DFT-LDA gives Ge7Si (space group P-4m2) (+2% strain along the [100] axis, no transverse cell relaxation) an energy relative to the unstrained cell of 3.862 meV/atom and a uniaxial stress, positive in tension of 2.626 GPa.
SevenNet-l3i5 (machine-learned potential) predicts that Fe5PdNi6 (space group Immm) has a volume of 12 Å³ per atom.